DFT results

[r²SCAN+rVV10 on rev-vdW-DF2 geometries] bare tetragonal SrTiO3(001), SrO-ended, ordered monolayer of the amine C10H6F17N (R-NH2 → RNH2*, R = 1H,1H,2H,2H-perfluorodecyl) (remark: this kind of calculation missed its lab check): packing density with the lowest energy per molecule among 1.65, 2.2 and 3.3 = 1.65 molecules/nm²
[HSE06 + one-dimensional multiphonon theory] m-hafnium oxide, Lu_{Hf}–In_{Hf}, net magnetization 0 μB (q = 0), 1 μB (q = -1) (remark: one charge is never the lowest (negative U); the carrier changes its orbital on the way; one vibration describes it poorly; the host also self-traps holes; other routes probably dominate; such values missed their lab check badly, and real capture can be far faster): σ_p (direct multiphonon, 300 K, q = -1) = 1.8e-19 cm², σ_p (direct multiphonon, 150 K, q = -1) = 1.5e-24 cm², σ_p (direct multiphonon, 450 K, q = -1) = 1.3e-17 cm², nonradiative hole capture coefficient at 300 K, direct multiphonon emission, for a centre initially in charge state -1 = 1.2e-12 cm³/s, activation energy of the hole capture cross section near 300 K for charge state -1 = 0.33 eV
[LAK on r²SCAN geometries] amorphous Ga-Zn oxide (Ga:Zn = 1:2), Zn atom (bonded to 4 O; 2.80 Å from the defect) at interstitial H (charge -1; as a hydroxyl; nearest metals Ga at 2.4 Å, Ga at 2.5 Å, Zn at 2.8 Å, Ga at 2.8 Å and Zn at 3.3 Å) (remark: such values missed their lab check; a learned potential made the glass; it may ionize in a larger cell; metals trap two of the electrons, and in HSE06 such forms are almost never as stable as charge +1; includes a lasting rearrangement of the glass): ⁶⁷Zn NQCC (C_Q) = -22.4 MHz
[RPBE] B1 titanium carbide, Li_{Ti} defect (remark: not checked against measurements): relaxation volume = 1.0 Å3, strain derivative of the formation energy under tensile biaxial strain in the (001) plane = -21 meV/%, ∂E_form/∂ε for [100] uniaxial loading with free lateral relaxation, tensile strain positive = -9 meV/%